crystal  space group  system  method  volume [Å³/atom]
RhCu2Al  F-43m  -  r2SCAN meta-GGA  12.6
NaCdPS4  I-4  -  r2SCAN meta-GGA  26.7
Cu2CoBr4  I-42m  -  BEEF-vdW  27.1
Pd3Cu  Pmmm  -  HSE03  14.3
Mg2Sc2Ag3Zn  P-4m2  -  PET-OMat-S (machine-learned potential)  19.0
Ba3Se2Te  P-3m1  -  N12  37.9
PdNiO2  R-3m  -  r2SCAN-L  10.8
La4S4TeSe  C2/m  -  PET-OMAD-S (machine-learned potential)  33.9
Cs2NaInBr3Cl3  Fmm2  -  r2SCAN meta-GGA  32.2
HfZrMoRh  F-43m  -  optB88-vdW  17.8
Pt5In  P-62m  -0.8% biaxial strain in the (0001) plane  vdW-DF-cx  15.7
SrCaAg4S4  C2/m  -  HSE06 hybrid DFT  21.7